Calculated properties

compound & space group & system & method & result \\
\hline
Co2FeAl & Fm-3m & Ga substituting for Al (Ga_Al), 1-in-8 replacement & PBEsol+DMFT & maximum dynamically screened moment of a d shell in the paramagnetic state 2.571 μB; maximum instantaneous local moment of a d shell 2.781 μB \\
CrRh2 & P63/mmc & - & PBEsol+DMFT & maximum dynamically screened moment of a d shell in the paramagnetic state 0.320 μB; maximum instantaneous local moment of a d shell 2.096 μB; quasiparticle mass enhancement 1.276 \\
CrCo2 & Cmcm & - & PBEsol+DMFT & maximum dynamically screened moment of a d shell in the paramagnetic state 0.231 μB; maximum instantaneous local moment of a d shell 2.025 μB; quasiparticle mass enhancement 1.461 \\
AuCoS2 & R-3m & Mn substituting for Co (Mn_Co), 1-in-7 replacement & PBEsol+DMFT & maximum dynamically screened moment of a d shell in the paramagnetic state 3.385 μB; maximum instantaneous local moment of a d shell 3.579 μB \\
Ba2YMoO6 & Fm-3m & W substituting for Mo (W_Mo), 1-in-4 replacement & PBEsol+DMFT & maximum dynamically screened moment of a d shell in the paramagnetic state 1.003 μB; maximum instantaneous local moment of a d shell 1.743 μB \\
L12 CrNi3 & Pm-3m & Mn substituting for Cr, 1 in 8 & PBEsol+DMFT & maximum dynamically screened moment of a d shell in the paramagnetic state 3.564 μB; maximum instantaneous local moment of a d shell 3.712 μB \\
Co2Si & Pnma & - & PBEsol+DMFT & maximum dynamically screened moment of a d shell in the paramagnetic state 0.284 μB; maximum instantaneous local moment of a d shell 1.406 μB; quasiparticle mass enhancement 1.554 \\
Ni3Cu5 & Cmmm & - & PBEsol+DMFT & maximum dynamically screened moment of a d shell in the paramagnetic state 0.248 μB; maximum instantaneous local moment of a d shell 0.990 μB; quasiparticle mass enhancement 1.700 \\
LaCoNiAs2 & - & (100)-oriented slab, film thickness ~8 Å & PBEsol+DMFT & maximum dynamically screened moment of a d shell in the paramagnetic state 0.476 μB; maximum instantaneous local moment of a d shell 1.448 μB; quasiparticle mass enhancement 1.400 \\
Fe4CoAl & P4/mmm & neutral Al on the Fe site (Al_Fe) (14-fold site), calculated in a cell of 24 atoms & PBEsol+DMFT & maximum dynamically screened moment of a d shell in the paramagnetic state 2.302 μB; maximum instantaneous local moment of a d shell 2.618 μB \\
KLaFe2O6 & P4/mmm & - & PBEsol+DMFT & maximum dynamically screened moment of a d shell in the paramagnetic state 3.709 μB; maximum instantaneous local moment of a d shell 3.878 μB \\
CrSCl & Pmmn & nanosheet, 2 monolayers & PBEsol+DMFT & maximum dynamically screened moment of a d shell in the paramagnetic state 3.124 μB; maximum instantaneous local moment of a d shell 3.322 μB \\
ordered TaWS3.5Te0.5 & P1 & vanadium substituting for Ta (4-fold site), 1-in-4 replacement & PBEsol+DMFT & maximum dynamically screened moment of a d shell in the paramagnetic state 0.671 μB; maximum instantaneous local moment of a d shell 1.915 μB \\
InCuGa2O4 & P-1 & - & PBEsol+DMFT & maximum dynamically screened moment of a d shell in the paramagnetic state 0.007 μB; maximum instantaneous local moment of a d shell 0.344 μB \\
rutile MoO2 & P42/mnm & (101) face, 10.4 Å thick film & PBEsol+DMFT & maximum dynamically screened moment of a d shell in the paramagnetic state 1.792 μB; maximum instantaneous local moment of a d shell 2.257 μB \\
Zr3NbGa2C2 & P3m1 & - & PBEsol+DMFT & maximum dynamically screened moment of a d shell in the paramagnetic state 0.092 μB; maximum instantaneous local moment of a d shell 1.696 μB; quasiparticle mass enhancement 1.030 \\